Calculated properties

According to r2SCAN meta-GGA, La2Pd4Pt2Ge (lanthanum palladium platinum germanide) (I4/mmm, tetragonal) has a real relative permittivity (n² − k²) at 633 nm of 0.70 and an ε_2 at 633 nm of 16. According to r2SCAN+rVV10, TlSe-type In0.5Ga0.5Se has an average net Bader charge per In atom of 0.56 e, an average net Bader charge per Ga atom of 1.07 e and an average net Bader charge per Se atom of -0.81 e. According to r2SCAN+U, Mn2(SO4)3 (C2/c, monoclinic) has a calculated band gap of 1.40 eV. At the r2SCAN meta-GGA level, Li2PbGeSe2S2 (C2, monoclinic) shows an electric field gradient V_zz at Ge of 0.095 ×10²¹ V/m², a (V_xx − V_yy)/V_zz at the Ge site of 0.42, a Ge quadrupolar coupling magnitude of 0.448 MHz, a highest nuclear quadrupole resonance frequency of germanium of 0.074 MHz, an electric field gradient V_zz at Se of 31.1 ×10²¹ V/m² and a (V_xx − V_yy)/V_zz at the Se site of 0.54.